Computed values

Crystal; Case; Theory; Remark; Result
alpha-cristobalite SiO2 (101) surface, single silanol coverage 4.9 /nm²; reaction O-H* + Hf(NEtMe)4 → O-Hf(NEtMe)3* + HNEtMe (first ligand exchange), lateral cell area of 1.63 nm²; r2SCAN+rVV10; "not checked against measurements; other bonds change too"; "energy change on going from the separated reactants to the separated products -2.66 eV; reaction energy from separated reactants to adsorbed products, before desorption -2.96 eV; E_des of the gaseous product 0.29 eV"
AlH3(N(CH3)3)* → AlH3* + N(CH3)3* on the Mo(110) surface; -; r2SCAN+rVV10//rev-vdW-DF2; this method puts whole depositions too far uphill; surface reaction energy ΔE, each adsorbate in its own cell 0.66 eV
RhF(ads) → Rh(ads) + F(ads) on I-covered Rh(111) (4.0 I atoms/nm²); lateral cell area: 1.01 nm²; r2SCAN+rVV10//rev-vdW-DF2; "this method puts whole depositions too far uphill; the slab's lower magnetic state isn't used"; surface reaction energy ΔE, each adsorbate in its own cell 0.13 eV
the reaction cyclo[CCCHCHCHCH]* → CCHCHCHCHC* on Ru(0001); -; RPBE//rev-vdW-DF2; not checked against measurements; surface reaction energy ΔE, each adsorbate in its own cell -0.40 eV
the reaction CHCN* → CH* + CN* on Cu(111); -; r2SCAN+rVV10//rev-vdW-DF2; not checked against measurements; surface reaction energy ΔE, each adsorbate in its own cell 0.76 eV
*AlHF → *AlH + *F over W(110); -; r2SCAN+rVV10//rev-vdW-DF2; this method puts whole depositions too far uphill; surface reaction energy ΔE, each adsorbate in its own cell 1.01 eV
transfer of CH3CH(CH2)CH3 from adsorbed Al(CH3CH(CH2)CH3)I to the Al-terminated Al3Ti(110) surface leaving adsorbed AlI; -; optB88-vdW//rev-vdW-DF2; this method puts whole depositions too far uphill; surface reaction energy ΔE, each adsorbate in its own cell 0.49 eV
elementary step SiCl3OH* + * → SiCl3* + OH* on tetragonal MoSi2(112) with Si termination; -; RPBE//rev-vdW-DF2; not checked against measurements; surface reaction energy ΔE, each adsorbate in its own cell -1.00 eV
surface reaction CH2CHCH(a) → C2H2(a) + CH2(a) over Ni-terminated Ni2Si(100) (δ phase, axes b < a < c); -; RPBE//rev-vdW-DF2; not checked against measurements; surface reaction energy ΔE, each adsorbate in its own cell 0.64 eV
clean Si(100)-p(2×2) with buckled dimers; reaction PH2(tBu) → PH2* + tBu* (PH2(tBu) = (tert-butyl)phosphine), slab cell with a surface area of 1.18 nm²; r2SCAN+rVV10; not checked against measurements; reaction energy from the separated reactants to the adsorbed products -2.92 eV
AlH(CH3)2Cl* + Ti(CH3)Cl2* ⟶ Ti(CH3)2Cl2* + AlH(CH3)Cl* step at the Al-terminated γ-TiAl (110) slab; -; r2SCAN+rVV10//rev-vdW-DF2; "this method puts whole depositions too far uphill; a bond is so stretched that an adsorbate may be little more than its pieces; the energy of spin polarization is rev-vdW-DF2's; the slab's lower magnetic state isn't used"; surface reaction energy ΔE, each adsorbate in its own cell -0.34 eV
the reaction Zn(Me-amd)(C2H5)* → Zn(C2H5)* + Me-amd* on Ir(111); Me-amd: N,N'-dimethylacetamidinate; r2SCAN+rVV10//rev-vdW-DF2; this method puts whole depositions too far uphill; surface reaction energy ΔE, each adsorbate in its own cell -0.49 eV
SiBr3Cl(a) → SiBr2Cl(a) + Br(a) step on the C49-TiSi2(021) slab terminated by Si (bulk cell with a < c < b); -; RPBE//rev-vdW-DF2; not checked against measurements; surface reaction energy ΔE, each adsorbate in its own cell -0.79 eV